DFT results

Calculations on trigonal Mg3Zn2CdO6 (P31m, No. 157) with DFT (PBEsol) (remark: without LO-TO splitting) yield a highest Γ-point phonon frequency of 548 cm^-1.